Calculations on a surface Ta atom (bonded to H and 10 Ta, and to Si of the adsorbate; 0.1 Å above the adsorbate-free surface's top heavy atom; Ta-Ta 2.85 to 3.37 Å, Ta-adsorbate Si 2.93 Å; one of 2 alike) beside reacted Si2H6 (split into H2Si2 (on Ta) and 4 × H (on Ta)) on Ta(110) (clean surface) (coverage 0.81 × 10¹⁴ cm⁻²) with r2SCAN+rVV10 (remark: other products may be lower) yield a r(Ta-H) of 2.05 Å.
With r2SCAN+rVV10, we obtain for a surface Ta atom (bonded to H and 5 N; 0.6 Å below the adsorbate-free surface's top heavy atom; one of 3 alike) beside intact adsorbed SiH3(NiPr2) on bare, distorted (100) surface of cubic TaN (coverage 0.65 × 10¹⁴ cm⁻²) (remark: the thin slab distorts; the surface is metastable, as it has a lower form; at best metastable, as a reacted form is lower) a r(Ta-H) of 2.00 Å, a Ta-N bond length (min) of 2.17 Å and a length of the longest tantalum–nitrogen bond of 2.36 Å.